CuGa3As2Se2 [P-4m2], at 600 K | DFT (r2SCAN) | a-axis lattice thermal conductivity of a single 100 nm grain 3.3 W/m-K | lattice thermal conductivity along the b axis within a single 100 nm grain 3.3 W/m-K | κL ∥ c (within one 100 nm grain) 1.7 W/m-K
CsCuO [Cmcm], at 300 K | r2SCAN+rVV10 | a-axis lattice thermal conductivity of a single 100 nm grain 1.0 W/m-K | lattice thermal conductivity along the b axis within a single 100 nm grain 0.59 W/m-K | κL ∥ c (within one 100 nm grain) 2.4 W/m-K
otavite (CdCO3) [R-3c], at 300 K | DFT (r2SCAN) | a-axis lattice thermal conductivity of a single 100 nm grain 3.5 W/m-K | lattice thermal conductivity along the b axis within a single 100 nm grain 3.5 W/m-K | κL ∥ c (within one 100 nm grain) 3.1 W/m-K
Mg2SiSe4 [I-42m], at 600 K | r2SCAN+rVV10 | a-axis lattice thermal conductivity of a single 100 nm grain 1.4 W/m-K | lattice thermal conductivity along the b axis within a single 100 nm grain 1.4 W/m-K | κL ∥ c (within one 100 nm grain) 1.9 W/m-K